Calculated properties

r2SCAN+rVV10 run on hydroxyl-terminated bixbyite Y₂O₃(111) with 3.1 bridging OH groups per square nanometer, C atom (in C2H6In; bonded to 3 H and In; C-In 2.18 Å) of the adsorbed product of the step O-H* + InMe3 → O-InMe2* + CH4, adsorbed at an areal density of 0.52/nm² (remark: the product may have lower forms) finished: bond length d(C-H) = 1.09 Å, vertical distance above the highest heavy atom of the adsorbate-free surface = 2.5 Å
ωB97M-V//r2SCAN+rVV10 run on (011̄2) GaF₃ at the fivefold site, ligand transfer F* + HCl → Cl* + HF, which hands Cl to a top Ga atom (originally bonded to 5 F), 2.01 nm² surface cell (remark: not checked against measurements; the ligand ends on another atom) finished: reaction energy from the most strongly bound state found to the separated products = 1.31 eV
HSE06 + one-dimensional multiphonon theory run on monoclinic hafnium(IV) oxide, pair made of a Ti dopant on a Hf site and H at an interstitial site (Ti_{Hf}–Hᵢ), net magnetization 1 μB (q = -2), 2 μB (q = -3) (remark: the pair isn't bound at some charges; such values missed their lab check badly, and real capture can be far faster) finished: direct MPE electron capture cross section at 300 K (initial charge -2) = 9.9e-21 cm², direct MPE electron capture cross section at 150 K (initial charge -2) = 1.5e-22 cm², direct MPE electron capture cross section at 450 K (initial charge -2) = 9.6e-20 cm², electron capture coefficient C_n at 300 K by direct multiphonon capture, initial charge state -2 = 9.3e-14 cm³/s, activation energy of the electron capture cross-section near 300 K, charge state -2 = 0.16 eV
r2SCAN run on Σ3 (111) symmetric tilt grain boundary about the [11̄0] axis in CsCl-type RuAl, with Ta substituting for Al, 1.62 solute atoms/nm² (remark: not checked against measurements; the solute's site lies off the boundary plane) finished: segregation energy at the most favourable site relative to the corresponding bulk RuAl site, negative if bound = 0.62 eV
HSE06 run on zircon (ZrSiO₄), Si vacancy (V_{Si}), net magnetization 1 μB (q = -3), 0 μB (q = -4) (remark: one charge is never the lowest (negative U); such energies were too low in their lab check) finished: E_em for electron capture at q = -3 (vertical, if radiative) = 1.98 eV, vertical defect-to-conduction-band transition energy, initial charge -4 = 5.17 eV, classical (Franck-Condon) emission energy for radiative hole capture at charge -4 = 1.29 eV, vertical hole photoionization energy of the defect in charge state -3 = 4.48 eV
LDA run on wurtzite AlN with As on 2.08% of the anion sites, stress-free, Al48N47As cell, lowest unconstrained path found for polarization reversal in 48 formula units (remark: not checked against measurements) finished: polarization switching barrier = 89.8 meV per formula unit
r2SCAN on r2SCAN+rVV10 geometries run on vacuum-separated ZrO₂ (1̄11) slab containing 6 cation layers and constructed from the monoclinic structure (space group P21/c), 2 H₂O on each face, 2 La_Zr + 1 V_O per 44 Å² cell, dopants in the subsurface cation layer (remark: not checked against measurements) finished: La dissolution energy from hexagonal-phase La₂O₃, with monoclinic ZrO₂ as by-product = 0.715 eV per La
PBEsol with a finer k-mesh on r2SCAN+rVV10 geometries run on short-circuited Mo(110)/Hf₀.₅Zr₀.₅O₂(001)/Mo(110) capacitor with a polar Pca2_1 film, 8 cation layers thick, ordered cation sublattice, bcc Mo matched to the film's in-plane cell, single-domain model with abrupt interfaces, polarization taken relative to cubic fluorite, W-substituted first electrode plane at the top interface, polarization pointing away from that interface (remark: the same calculation in HSE06 missed its lab check) finished: electron injection barrier at the electrode from which the polarization points away = 1.29 eV, φ_Bn at the interface where P points from the film into the electrode = 1.37 eV, depth of the valence-band maximum below the electrode Fermi level (P away from the interface) = 2.74 eV, hole injection barrier at the electrode to which the polarization points = 2.66 eV